DFT results

Q: What does DFT-PBEsol give for Ni9Co2Mn [#123] (under 4 GPa pressure)?
A: The elastic stiffness constant C33 is 334.1 GPa, the elastic stiffness constant C44 is 158.6 GPa, the largest atomic spin magnetic moment is 3.126 μ_B, the polycrystalline Poisson's ratio ν (Hill average) is 0.295, the longitudinal wave velocity of the polycrystalline aggregate is 6.480 km s⁻¹ and the transverse sound velocity v_t of the polycrystalline aggregate is 3.496 km s⁻¹.

Task: estimate the DFT-HSE06 result for ordered Mg0.4Cd0.6S [#119] (same cell size and shape as Mg2Cd3Se5).
Answer: elastic stiffness constant C33 48.80 GPa, elastic stiffness constant C44 27.22 GPa, polycrystalline Poisson's ratio ν (Hill average) 0.227, longitudinal wave velocity of the polycrystalline aggregate 4.261 km s⁻¹, transverse sound velocity v_t of the polycrystalline aggregate 2.533 km s⁻¹ and Debye characteristic temperature from elastic data 275.3 K

Q: What does DFT-PBEsol give for CaBaPBr [#166]?
A: The elastic stiffness constant C33 is 22.50 GPa, the elastic stiffness constant C44 is 22.55 GPa, the polycrystalline Poisson's ratio ν (Hill average) is 0.303, the longitudinal wave velocity of the polycrystalline aggregate is 3.435 km s⁻¹, the transverse sound velocity v_t of the polycrystalline aggregate is 1.826 km s⁻¹ and the Debye characteristic temperature from elastic data is 190.3 K.

Task: estimate the DFT-r2SCAN result for Ru3WCu2Ti2 [#99].
Answer: elastic stiffness constant C33 340.4 GPa, elastic stiffness constant C44 106.4 GPa, polycrystalline Poisson's ratio ν (Hill average) 0.310, longitudinal wave velocity of the polycrystalline aggregate 5.657 km s⁻¹, transverse sound velocity v_t of the polycrystalline aggregate 2.970 km s⁻¹ and Debye characteristic temperature from elastic data 411.2 K

Task: estimate the DFT-r2SCAN result for Hf3B2 [#127] (same cell size and shape as Ta3B2).
Answer: elastic stiffness constant C33 397.0 GPa, elastic stiffness constant C44 180.2 GPa, polycrystalline Poisson's ratio ν (Hill average) 0.280, longitudinal wave velocity of the polycrystalline aggregate 5.609 km s⁻¹, transverse sound velocity v_t of the polycrystalline aggregate 3.099 km s⁻¹ and Debye characteristic temperature from elastic data 442.2 K

Task: estimate the DFT-PBEsol result for Pd2Ba [#191].
Answer: elastic stiffness constant C33 73.09 GPa, elastic stiffness constant C44 18.90 GPa, polycrystalline Poisson's ratio ν (Hill average) 0.339, longitudinal wave velocity of the polycrystalline aggregate 3.486 km s⁻¹, transverse sound velocity v_t of the polycrystalline aggregate 1.721 km s⁻¹ and Debye characteristic temperature from elastic data 196.9 K

Q: What does DFT-r2SCAN give for Al2SbBi [#115] (same cell size and shape as Ga2SbBi)?
A: The elastic stiffness constant C33 is 80.35 GPa, the elastic stiffness constant C44 is 37.88 GPa, the polycrystalline Poisson's ratio ν (Hill average) is 0.266, the longitudinal wave velocity of the polycrystalline aggregate is 4.201 km s⁻¹, the transverse sound velocity v_t of the polycrystalline aggregate is 2.372 km s⁻¹ and the Debye characteristic temperature from elastic data is 251.7 K.

Task: estimate the DFT-HSE06 result for ZnTiLa2Sb2O2 [#115].
Answer: elastic stiffness constant C33 85.80 GPa, elastic stiffness constant C44 33.42 GPa, polycrystalline Poisson's ratio ν (Hill average) 0.280, longitudinal wave velocity of the polycrystalline aggregate 4.356 km s⁻¹, transverse sound velocity v_t of the polycrystalline aggregate 2.408 km s⁻¹ and Debye characteristic temperature from elastic data 287.7 K

Task: estimate the vdW-DF-cx result for Sr2TeCl2 [#166] (same cell size and shape as Sr2TeBr2).
Answer: elastic stiffness constant C33 15.14 GPa, elastic stiffness constant C44 7.88 GPa and polycrystalline Poisson's ratio ν (Hill average) 0.245

Q: What does DFT-r2SCAN give for HfTa2SiC4 [#156]?
A: The elastic stiffness constant C33 is 203.9 GPa, the elastic stiffness constant C44 is 70.00 GPa, the polycrystalline Poisson's ratio ν (Hill average) is 0.360, the longitudinal wave velocity of the polycrystalline aggregate is 5.349 km s⁻¹, the transverse sound velocity v_t of the polycrystalline aggregate is 2.501 km s⁻¹ and the Debye characteristic temperature from elastic data is 351.7 K.

Q: What does DFT-r2SCAN give for Al3AgNiPtZr3 [#174]?
A: The elastic stiffness constant C33 is 174.0 GPa, the elastic stiffness constant C44 is 92.53 GPa, the polycrystalline Poisson's ratio ν (Hill average) is 0.318, the longitudinal wave velocity of the polycrystalline aggregate is 5.398 km s⁻¹, the transverse sound velocity v_t of the polycrystalline aggregate is 2.786 km s⁻¹ and the Debye characteristic temperature from elastic data is 358.2 K.

Q: What does rev-vdW-DF2 give for strontium chloride [#166]?
A: The elastic stiffness constant C33 is 16.90 GPa, the elastic stiffness constant C44 is 7.58 GPa and the polycrystalline Poisson's ratio ν (Hill average) is 0.317.
As measured, SrCl2 (fluorite, Fm-3m) has a Poisson's ratio of 0.328 (300 K, Hill average from single-crystal constants, resonance).

Task: estimate the DFT-r2SCAN result for Cu2Ru3Ba [#191].
Answer: elastic stiffness constant C33 222.2 GPa, elastic stiffness constant C44 59.43 GPa, polycrystalline Poisson's ratio ν (Hill average) 0.383, longitudinal wave velocity of the polycrystalline aggregate 4.572 km s⁻¹, transverse sound velocity v_t of the polycrystalline aggregate 1.991 km s⁻¹ and Debye characteristic temperature from elastic data 259.5 K

Task: estimate the DFT-PBEsol result for GaBP2 [#115] (same cell size and shape as GaBAs2).
Answer: elastic stiffness constant C33 153.0 GPa, elastic stiffness constant C44 74.41 GPa, polycrystalline Poisson's ratio ν (Hill average) 0.096, longitudinal wave velocity of the polycrystalline aggregate 6.734 km s⁻¹, transverse sound velocity v_t of the polycrystalline aggregate 4.502 km s⁻¹ and Debye characteristic temperature from elastic data 560.6 K

Task: estimate the DFT-HSE06 result for NbHfN [#129].
Answer: elastic stiffness constant C33 432.9 GPa, elastic stiffness constant C44 130.2 GPa, polycrystalline Poisson's ratio ν (Hill average) 0.259, longitudinal wave velocity of the polycrystalline aggregate 5.943 km s⁻¹, transverse sound velocity v_t of the polycrystalline aggregate 3.389 km s⁻¹ and Debye characteristic temperature from elastic data 465.3 K

Q: What does DFT-HSE06 give for CoOsCaC2 [#119]?
A: The elastic stiffness constant C33 is 184.4 GPa, the elastic stiffness constant C44 is 5.77 GPa and the polycrystalline Poisson's ratio ν (Hill average) is 0.345.

Q: What does DFT-PBEsol give for TiRu4Nb3 [#139]?
A: The elastic stiffness constant C33 is 329.9 GPa, the elastic stiffness constant C44 is 80.63 GPa, the polycrystalline Poisson's ratio ν (Hill average) is 0.351, the longitudinal wave velocity of the polycrystalline aggregate is 5.989 km s⁻¹, the transverse sound velocity v_t of the polycrystalline aggregate is 2.865 km s⁻¹ and the Debye characteristic temperature from elastic data is 387.7 K.

Q: What does DFT-HSE06 give for Al2Cr3ZrC2 [#156]?
A: The elastic stiffness constant C33 is 325.6 GPa, the elastic stiffness constant C44 is 157.9 GPa, the polycrystalline Poisson's ratio ν (Hill average) is 0.207, the longitudinal wave velocity of the polycrystalline aggregate is 8.153 km s⁻¹, the transverse sound velocity v_t of the polycrystalline aggregate is 4.953 km s⁻¹ and the Debye characteristic temperature from elastic data is 710.0 K.

Q: What does DFT-PBEsol give for AlGa4BAs6 [#156] (same cell size and shape as Ga4AlBP6)?
A: The elastic stiffness constant C33 is 231.2 GPa, the elastic stiffness constant C44 is 39.45 GPa, the polycrystalline Poisson's ratio ν (Hill average) is 0.335, the longitudinal wave velocity of the polycrystalline aggregate is 5.801 km s⁻¹, the transverse sound velocity v_t of the polycrystalline aggregate is 2.892 km s⁻¹ and the Debye characteristic temperature from elastic data is 363.9 K.

Q: What does DFT-r2SCAN give for Y6In3O2 [I4/mmm]?
A: The elastic stiffness constant C33 is 109.2 GPa, the elastic stiffness constant C44 is 29.37 GPa, the polycrystalline Poisson's ratio ν (Hill average) is 0.287, the longitudinal wave velocity of the polycrystalline aggregate is 4.566 km s⁻¹, the transverse sound velocity v_t of the polycrystalline aggregate is 2.496 km s⁻¹ and the Debye characteristic temperature from elastic data is 284.9 K.

Q: What does DFT-PBEsol give for PdB [#141] (same cell size and shape as CoB)?
A: The elastic stiffness constant C33 is 1200 GPa, the elastic stiffness constant C44 is 220.0 GPa, the polycrystalline Poisson's ratio ν (Hill average) is 0.390, the longitudinal wave velocity of the polycrystalline aggregate is 9.162 km s⁻¹, the transverse sound velocity v_t of the polycrystalline aggregate is 3.895 km s⁻¹ and the Debye characteristic temperature from elastic data is 666.8 K.

Task: estimate the DFT-HSE06 result for NbNi6Ge6 [P6/mmm].
Answer: elastic stiffness constant C33 414.2 GPa, elastic stiffness constant C44 77.69 GPa, polycrystalline Poisson's ratio ν (Hill average) 0.295, longitudinal wave velocity of the polycrystalline aggregate 5.797 km s⁻¹, transverse sound velocity v_t of the polycrystalline aggregate 3.125 km s⁻¹ and Debye characteristic temperature from elastic data 443.1 K

Task: estimate the DFT-HSE06 result for Ti4C2PSe [P-6m2].
Answer: elastic stiffness constant C33 392.1 GPa, elastic stiffness constant C44 175.8 GPa, polycrystalline Poisson's ratio ν (Hill average) 0.201, longitudinal wave velocity of the polycrystalline aggregate 8.570 km s⁻¹, transverse sound velocity v_t of the polycrystalline aggregate 5.243 km s⁻¹ and Debye characteristic temperature from elastic data 738.1 K

Task: estimate the BEEF-vdW result for CaZrWO6 [P312].
Answer: elastic stiffness constant C33 98.90 GPa, elastic stiffness constant C44 36.21 GPa, polycrystalline Poisson's ratio ν (Hill average) 0.291, longitudinal wave velocity of the polycrystalline aggregate 5.426 km s⁻¹, transverse sound velocity v_t of the polycrystalline aggregate 2.945 km s⁻¹ and Debye characteristic temperature from elastic data 405.6 K

Q: What does DFT-PBEsol give for NiIrP [#129]?
A: The elastic stiffness constant C33 is 483.7 GPa, the elastic stiffness constant C44 is 75.26 GPa, the polycrystalline Poisson's ratio ν (Hill average) is 0.359, the longitudinal wave velocity of the polycrystalline aggregate is 5.414 km s⁻¹, the transverse sound velocity v_t of the polycrystalline aggregate is 2.538 km s⁻¹ and the Debye characteristic temperature from elastic data is 372.3 K.

Q: What does DFT-PBEsol give for VMoPt8 [P4/m]?
A: The elastic stiffness constant C33 is 412.1 GPa, the elastic stiffness constant C44 is 152.1 GPa, the polycrystalline Poisson's ratio ν (Hill average) is 0.320, the longitudinal wave velocity of the polycrystalline aggregate is 4.825 km s⁻¹, the transverse sound velocity v_t of the polycrystalline aggregate is 2.480 km s⁻¹ and the Debye characteristic temperature from elastic data is 337.3 K.

Task: estimate the DFT-r2SCAN result for Pt2Pb5 [R-3m].
Answer: elastic stiffness constant C33 72.29 GPa, elastic stiffness constant C44 23.44 GPa, polycrystalline Poisson's ratio ν (Hill average) 0.393, longitudinal wave velocity of the polycrystalline aggregate 2.640 km s⁻¹, transverse sound velocity v_t of the polycrystalline aggregate 1.111 km s⁻¹ and Debye characteristic temperature from elastic data 124.7 K

Task: estimate the DFT-PBEsol result for SrBaPCl [#160].
Answer: elastic stiffness constant C33 42.32 GPa, elastic stiffness constant C44 19.12 GPa, polycrystalline Poisson's ratio ν (Hill average) 0.261, longitudinal wave velocity of the polycrystalline aggregate 3.839 km s⁻¹, transverse sound velocity v_t of the polycrystalline aggregate 2.185 km s⁻¹ and Debye characteristic temperature from elastic data 229.1 K

Task: estimate the AM05 result for ZnLiRbS2 [#119].
Answer: elastic stiffness constant C33 54.83 GPa, elastic stiffness constant C44 17.51 GPa, polycrystalline Poisson's ratio ν (Hill average) 0.232, longitudinal wave velocity of the polycrystalline aggregate 4.230 km s⁻¹, transverse sound velocity v_t of the polycrystalline aggregate 2.499 km s⁻¹ and Debye characteristic temperature from elastic data 298.0 K

Task: estimate the DFT-HSE06 result for vanadium digermanide [#180].
Answer: elastic stiffness constant C33 398.4 GPa, elastic stiffness constant C44 120.7 GPa, polycrystalline Poisson's ratio ν (Hill average) 0.193, longitudinal wave velocity of the polycrystalline aggregate 6.503 km s⁻¹, transverse sound velocity v_t of the polycrystalline aggregate 4.013 km s⁻¹ and Debye characteristic temperature from elastic data 544.5 K

Q: What does r2SCAN+rVV10 give for SiSb4Se7 [#164]?
A: The elastic stiffness constant C33 is 42.91 GPa, the elastic stiffness constant C44 is 22.15 GPa and the polycrystalline Poisson's ratio ν (Hill average) is 0.233.

Q: What does r2SCAN+D3(BJ) give for ZrP2O6Cl2 [#164]?
A: The elastic stiffness constant C33 is 39.93 GPa, the elastic stiffness constant C44 is 35.80 GPa and the polycrystalline Poisson's ratio ν (Hill average) is 0.206.